{"formula": "ZrAgAl", "sg": "P31m", "case": "neutral native silver interstitial, 27 atoms per supercell", "xc": "r²SCAN", "density of states N(E) averaged over approximately EF ± 0.4 eV [states/eV per atom]": 0.536}
{"formula": "Ir5In2Sn5", "sg": "I4mm", "case": "neutral vacancy on the tin sublattice (site 1 of 2), 36 atoms per supercell", "xc": "PBEsol", "remark": "doubtful: the average over energy may be far from the value at the Fermi level itself, and can even change the other way", "density of states N(E) averaged over approximately EF ± 0.4 eV [states/eV per atom]": 0.412}
{"formula": "TaW2MoAs6", "sg": "Cm", "case": "neutral vacancy on the tungsten sublattice (6-fold site), 30 atoms per supercell", "xc": "r²SCAN", "density of states N(E) averaged over approximately EF ± 0.4 eV [states/eV per atom]": 0.388}
{"formula": "Sr5InGa5", "sg": "P-6m2", "case": "neutral vacancy on the gallium sublattice (4-fold site), 33 atoms per supercell", "xc": "LDA", "density of states N(E) averaged over approximately EF ± 0.4 eV [states/eV per atom]": 0.561}
{"formula": "Sc4MoAl3", "sg": "I4/mmm", "xc": "PBEsol", "remark": "doubtful: the average over energy may be far from the value at the Fermi level itself, and can even change the other way", "density of states N(E) averaged over approximately EF ± 0.4 eV [states/eV per atom]": 0.687}
{"formula": "ScPdNi2", "sg": "P4/mmm", "xc": "r²SCAN", "density of states N(E) averaged over approximately EF ± 0.4 eV [states/eV per atom]": 0.617, "largest single-site spin moment (m_max) [μB]": 0.373}
{"formula": "Sr3Au2In7", "sg": "C2/m", "xc": "r²SCAN+rVV10", "density of states N(E) averaged over approximately EF ± 0.4 eV [states/eV per atom]": 0.401}
{"formula": "Nb4VC2N3", "sg": "P3m1", "case": "Co substituting for V, 1 in 4", "xc": "r²SCAN", "density of states N(E) averaged over approximately EF ± 0.4 eV [states/eV per atom]": 0.374, "spin polarisation in the vicinity of the Fermi level [%]": 0.94, "largest single-site spin moment (m_max) [μB]": 1.831}
{"formula": "Hf2TaC2N", "sg": "P3m1", "xc": "r²SCAN+SOC", "density of states N(E) averaged over approximately EF ± 0.4 eV [states/eV per atom]": 0.258}
{"formula": "HfZrTi4N6", "sg": "P3m1", "case": "neutral vacancy on the titanium sublattice (site 3 of 4), 48 atoms per supercell", "xc": "r²SCAN", "density of states N(E) averaged over approximately EF ± 0.4 eV [states/eV per atom]": 0.354}
{"formula": "LaRh2P2", "sg": "P4/nmm", "case": "neutral vacancy on the rhodium sublattice (5-fold site), 40 atoms per supercell", "xc": "r²SCAN", "density of states N(E) averaged over approximately EF ± 0.4 eV [states/eV per atom]": 0.533}
{"formula": "Sc3AlN2", "sg": "P63/mmc", "case": "O substituting for N, 1 in 16", "xc": "PBEsol", "density of states N(E) averaged over approximately EF ± 0.4 eV [states/eV per atom]": 0.379}
{"formula": "Hf5TiN5", "sg": "C2/m", "xc": "BEEF-vdW", "density of states N(E) averaged over approximately EF ± 0.4 eV [states/eV per atom]": 0.407}
{"formula": "NbMn8Ru3", "sg": "P3m1", "case": "neutral ruthenium on the manganese site (site 2 of 4), 36 atoms per supercell", "xc": "r²SCAN+rVV10", "density of states N(E) averaged over approximately EF ± 0.4 eV [states/eV per atom]": 1.054}
{"formula": "RuAg2Zn5", "sg": "Fmmm", "xc": "LDA", "remark": "doubtful", "density of states N(E) averaged over approximately EF ± 0.4 eV [states/eV per atom]": 0.371}
{"formula": "Pd5SnP", "sg": "P4/mmm", "case": "antimony atom occupying a tin lattice site, substitution level 1/4", "xc": "r²SCAN", "density of states N(E) averaged over approximately EF ± 0.4 eV [states/eV per atom]": 0.417}
{"formula": "Ti2In", "sg": "I4/mmm", "case": "V substituting for Ti, 1 in 18", "xc": "PBEsol", "density of states N(E) averaged over approximately EF ± 0.4 eV [states/eV per atom]": 1.023, "spin polarisation in the vicinity of the Fermi level [%]": -0.60, "total spin magnetic moment of the cell [μB]": 0.449, "largest single-site spin moment (m_max) [μB]": 0.785}
{"formula": "TaTiNb5V5", "sg": "P2/m", "xc": "PBEsol", "density of states N(E) averaged over approximately EF ± 0.4 eV [states/eV per atom]": 1.515}
{"formula": "ordered Hf0.2Ti0.8C", "sg": "I4/mmm", "xc": "LAK", "density of states N(E) averaged over approximately EF ± 0.4 eV [states/eV per atom]": 0.129}
{"formula": "Mg5RhAg", "sg": "P4/mmm", "case": "lead atom occupying a silver lattice site, substitution level 1/4", "xc": "AM05", "density of states N(E) averaged over approximately EF ± 0.4 eV [states/eV per atom]": 0.403}
{"formula": "Ca10Bi4O3", "sg": "I4/mmm", "xc": "LDA", "density of states N(E) averaged over approximately EF ± 0.4 eV [states/eV per atom]": 0.476}
{"formula": "ordered PdGa0.25Al0.75", "sg": "R3", "xc": "vdW-DF3-opt2", "density of states N(E) averaged over approximately EF ± 0.4 eV [states/eV per atom]": 0.274}
{"formula": "Ca4SnP", "sg": "P4/mmm", "case": "neutral calcium on the tin site, 24 atoms per supercell", "xc": "OFR2", "density of states N(E) averaged over approximately EF ± 0.4 eV [states/eV per atom]": 0.578}
{"formula": "ordered Hf0.25Zr0.75Se0.25Te1.75", "sg": "Pm", "case": "neutral vacancy on the tellurium sublattice (site 4 of 7), 24 atoms per supercell", "xc": "r²SCAN+D3(BJ)", "density of states N(E) averaged over approximately EF ± 0.4 eV [states/eV per atom]": 0.392}
{"formula": "LaSc2Ga2", "sg": "I4/mmm", "xc": "optB88-vdW", "density of states N(E) averaged over approximately EF ± 0.4 eV [states/eV per atom]": 1.029}
{"formula": "Ta2CrMn8Al", "sg": "P3m1", "case": "neutral vacancy on the tantalum sublattice (next to 3 Al, 12 Mn and 1 Ta), 36 atoms per supercell", "xc": "r²SCAN+rVV10", "remark": "doubtful", "density of states N(E) averaged over approximately EF ± 0.4 eV [states/eV per atom]": 0.895, "spin polarisation in the vicinity of the Fermi level [%]": 5.71, "total spin magnetic moment of the cell [μB]": 17.67, "largest single-site spin moment (m_max) [μB]": 2.757}
{"formula": "MgHf2C", "sg": "P63/mmc", "case": "neutral vacancy on the hafnium sublattice, 32 atoms per supercell", "xc": "TM", "density of states N(E) averaged over approximately EF ± 0.4 eV [states/eV per atom]": 0.654}
{"formula": "HfZr5RuS", "sg": "P1", "xc": "r²SCAN", "density of states N(E) averaged over approximately EF ± 0.4 eV [states/eV per atom]": 0.655, "formation energy referenced to the P-1 phases of Zr6RuS and Hf6RuS [meV atom⁻¹]": -6.606}
{"formula": "ScHfPtPd", "sg": "F-43m", "case": "neutral platinum on the hafnium site, 32 atoms per supercell", "xc": "PBEsol", "density of states N(E) averaged over approximately EF ± 0.4 eV [states/eV per atom]": 0.650}
{"formula": "ScTiCu4Al2", "sg": "P4/mmm", "xc": "OFR2", "density of states N(E) averaged over approximately EF ± 0.4 eV [states/eV per atom]": 0.320}
{"formula": "ScMnGe", "sg": "P4/nmm", "case": "Cr substituting for Mn, 1 in 8", "xc": "LDA", "density of states N(E) averaged over approximately EF ± 0.4 eV [states/eV per atom]": 0.912, "spin polarisation in the vicinity of the Fermi level [%]": -3.61, "total spin magnetic moment of the cell [μB]": 13.33, "largest single-site spin moment (m_max) [μB]": 2.011}
{"formula": "hcp yttrium", "sg": "P63/mmc", "xc": "r²SCAN+rVV10+SOC", "density of states N(E) averaged over approximately EF ± 0.4 eV [states/eV per atom]": 1.605}